Computed values

crystal & space group & system & method & remark & surface energy σ [J m-2] & expt. \\
\hline
orthorhombic barium metatantalate & Pbam, orthorhombic & (100) surface, 12.2 Å slab & LDA & doubtful: it includes the strain energy of another functional's geometry & 0.99 & - \\
rhombohedral rhodium(III) oxide & R-3c, rhombohedral & (0001) surface, 9.4 Å slab & revPBE & doubtful: it includes the strain energy of another functional's geometry & 0.96 & - \\
monoclinic AlSc₂YN₄ & C2/m, monoclinic & (010) surface, 4.8 Å slab & PET-OMAD-S (machine-learned potential) & - & 2.54 & - \\
GaAlN2 & P3m1 & (11-20) surface, 6.3 Å film & PET-OMat-S+D3(BJ) (machine-learned potential) & - & 2.36 & - \\
GeTe & Pnma & (001) surface, 6.4 Å film & PBE & - & 0.30 & - \\
tetragonal indium & I4/mmm, tetragonal & (100) surface, 11.5 Å slab & LDA & - & 0.63 & In (I4/mmm): mean surface energy = 0.63 J/m² (generally measured just below the melting point) \\
orthorhombic Mg₆SiGe₂ & Immm, orthorhombic & (001) surface, 6.7 Å slab & PBEsol & - & 0.93 & - \\
cubic chromium & Im-3m, cubic & (001) surface, 8.5 Å slab & MEAM (force field) & - & 2.35 & Cr (Im-3m): mean surface energy = 2.3 J/m² (solid at melting point) \\
B27 titanium monosilicide & - & (001) surface, 9.9 Å slab & r2SCAN & - & 2.58 & - \\
antifluorite diiridium phosphide & - & (111) surface, 9.7 Å slab & PET-OMat-S (machine-learned potential) & - & 1.92 & - \\
Ti2CN & R-3m & (11-20) surface, 4.5 Å film & r2SCAN & doubtful: it includes the strain energy of another functional's geometry & 3.59 & - \\
zinc blende tantalum carbide & - & (110) surface, 10.2 Å slab & PET-OMAD-S (machine-learned potential) & - & 2.50 & TaC (phase not stated): mean surface energy = 1.29 J/m² (1373 K) \\